Within r2SCANh, Mg<sub>16</sub>S<sub>15</sub>Cl (I-43m) is found to have a V/N of 23 Å³ per atom. Within DFT (r2SCAN), Hf<sub>3</sub>AlO (Cmcm) is found to have a crystal elongation from the Wulff construction of 1.07, a flatness of the crystal's equilibrium form of 1.13, a Wulff area fraction of the main facet family of 29 %, an area-averaged γ of the equilibrium crystal shape (ECS) of 1.839 J m⁻², a formation energy ΔE<sub>f</sub> for a 5 nm crystallite of -1.069 eV per atom and a Wadell sphericity of the Wulff polyhedron of 0.94.